Compound  Space group  System  Theory  Theoretical E_gap [eV]  lab value
ZrTiB4  P6/mmm  1 + 1 superlattice  PBEsol+DMFT  0.00  -
beta-TiBr3  P63/mcm  at 2 GPa  PBEsol+DMFT  0.00  -
SrPtO3  Imma, #74  -  AM05  0.16  -
Cu2TeBr6  R-3, #148  uniaxially strained by +2.4% along [1-100]  M05  3.48  -
Sn3SiGe4  Amm2, #38  under biaxial strain of +1% in the (100) plane  optB88-vdW  0.00  -
V2MoRu  P4/mmm, #123  -  HSE12s  0.00  -
Ca5Se4Te  I4/m, #87  under biaxial strain of -2% in the (001) plane  MN15-L  2.29  -
Ga2GeSe  I-42d, #122  at 2 gigapascals  PBEsol+D3(BJ)  0.68  -
Ta2NbV3Mn6  Cmmm, #65  under biaxial strain of +1% in the (010) plane  HSE  0.00  -
molybdenum (Mo)  -  under biaxial strain of +0.8% in the (111) plane  DFT-LDA  0.00  unstrained Mo (Im-3m): band gap 0 eV (a metal, no gap)
W4Se3STe4  Cm, #8  -  SOGGA  0.97  -
Al2AsSb  P3m1  -1.2% biaxial strain in the (10-10) plane  HSE  0.85  -